Calculated properties

When an O dangling bond (backed by one Si) with added F near the interface of SiO2 on Si(001) (model 2) (within non-crystalline SiO₂, 3.8 Å from interface no. 2) is calculated with HISS (remark: one site in one model; its depth differs with its charge; the site was built around H, so may be tight; a lower structure may be missing; the passivant doesn't stay bonded at the defect; the defect moves or rebonds away from this site; not checked against measurements), the passivation energy E_pass vs. molecular F₂ (EF = Ev + Eg/2 of Si, exothermic if negative) is -2.06 eV and the energy change on passivation by HF, giving off 1/2 H₂, with the Fermi level at the centre of the silicon band gap (negative if energy is released) is 0.98 eV.